Simulation summary

Crystal & Space group & Theory & Result \\
\hline
Y$_6$Zn$_5$Ge & Cmmm, no. 65 & DFT-r2SCAN & elastic constant (C44) 46.6 GPa; elastic constant (C55) 53.9 GPa; elastic constant (C66) 28.7 GPa \\
Sc5Ni4In & P4/mmm & DFT-r2SCAN & elastic constant (C11) 166 GPa; elastic constant (C12) 70.2 GPa; elastic constant (C13) 75.8 GPa; elastic constant (C33) 148 GPa; elastic constant (C44) 50.3 GPa; elastic constant (C66) 47.2 GPa \\
V$_6$ReOs & P4/mmm, no. 123 & DFT-r2SCAN & states at Fermi level with spin-orbit coupling 0.64 per eV per atom \\
Rb$_2$LaBiSe$_4$ & P2/m, no. 10 & DFT-HSE06 & calculated least direct gap 2.54 eV; calculated band gap with spin-orbit coupling 1.90 eV; calculated least direct gap with spin-orbit coupling 2.02 eV \\